Calculations on CuAg3Ge4P4S4 (R3m) with SCAN+rVV10 (remark: doubtful: it includes the strain energy of another functional's geometry) yield an energy of mixing from CuGePS and AgGePS in the R3m structure of 15.03 meV/atom.